First-principles data

Task: estimate the PBE+D3 result for AlInBPAs2 (C2221) (remark: doubtful: it includes the strain energy of another functional's geometry).
Answer: energy of mixing from In2BPAs2 and Al2BPAs2 in the I-4m2 structure 3.488 meV/atom